First-principles data

DFT-r2SCAN predicts that Sr11In7 (space group Fm-3m) has a fractional change in magnetic moment per fractional change in volume of 1.38 and an incompressibility K of 25.5 GPa.

DFT-r2SCAN predicts that Sr2Mg4Sn3Ge (space group P-4m2, no. 115) has a C_abs/V of a small sphere in water (400–700 nm) of 9.6 μm²/μm³ and a C_abs/V of a small sphere in water (700–1350 nm) of 9.7 μm²/μm³.